Calculated properties

crystal; symmetry; case; method; remark; result; experimental value
CoAl3; P4/mmm; +1.6% biaxial strain in the (001) plane; WC; -; "density of states within about 0.2 eV of the Fermi level 0.494 states/eV per atom; mean Fermi velocity 5.346 10⁵ m/s"; -
InAuO; Cmme; -3% biaxial strain in the (100) plane; rSCAN; -; density of states within about 0.2 eV of the Fermi level 0.072 states/eV per atom; -
MnAu; Pm-3m; -; DFT-LDA; not the ground state; "density of states within about 0.2 eV of the Fermi level 0.723 states/eV per atom; mean Fermi velocity 5.426 10⁵ m/s; spin polarisation near the Fermi level -55.00 %; largest spin moment on one atom 3.794 μB"; MnAu (body-centred tetragonal, c/a < 1, P4/mmm): ordered moment 4.2 μB (for Mn)
A15 Nb3Ga; Pm-3n; -; DFT (PBEsol); -; density of states within about 0.2 eV of the Fermi level 1.437 states/eV per atom; -
Ag3Cu3Bi2; Pmm2; -; DFT (PBE); -; density of states within about 0.2 eV of the Fermi level 0.386 states/eV per atom; -
AlBNAs; P3m1; -; r2SCAN+rVV10; doubtful; density of states within about 0.2 eV of the Fermi level 0.159 states/eV per atom; -
rock-salt GeC; -; +1.5% biaxial strain in the (001) plane; WC; -; "density of states within about 0.2 eV of the Fermi level 0.440 states/eV per atom; mean Fermi velocity 6.921 10⁵ m/s"; -
La2AgCuAs4; P-4m2; on the lattice of La2AgCuSb4; DFT (PBEsol); -; density of states within about 0.2 eV of the Fermi level 0.431 states/eV per atom; -
PtNiAl3; P3m1; at 12 GPa; WC; -; density of states within about 0.2 eV of the Fermi level 0.199 states/eV per atom; -
FeCoPd; P3m1; -; RPBE; -; "density of states within about 0.2 eV of the Fermi level 1.168 states/eV per atom; mean Fermi velocity 2.434 10⁵ m/s; spin polarisation near the Fermi level -74.25 %; largest spin moment on one atom 2.762 μB"; -
BiTiO3; R-3c; -; r2SCAN meta-GGA; -; density of states within about 0.2 eV of the Fermi level 0.388 states/eV per atom; -
Pd2GeSi; P2_1/m; +2.25% biaxial strain in the (010) plane; DFT (PBE); -; density of states within about 0.2 eV of the Fermi level 0.277 states/eV per atom; -
SbB3N4; Pmm2; -; DFT-LDA; -; density of states within about 0.2 eV of the Fermi level 0.216 states/eV per atom; -
HfWV2Si4; Pm; -; DFT-LDA; -; density of states within about 0.2 eV of the Fermi level 0.770 states/eV per atom; -
NbMoN2; P-6m2; +1% biaxial strain in the (0001) plane; r2SCAN meta-GGA; -; "density of states within about 0.2 eV of the Fermi level 0.496 states/eV per atom; mean Fermi velocity 3.709 10⁵ m/s; energy relative to the unstrained cell 4.569 meV/atom; mean in-plane stress, positive in tension 6.658 GPa"; -
Co2PAs; Pmc21; -3.6% biaxial strain in the (001) plane; DFT (PBEsol); -; "density of states within about 0.2 eV of the Fermi level 0.452 states/eV per atom; mean in-plane stress, positive in tension -11.91 GPa"; -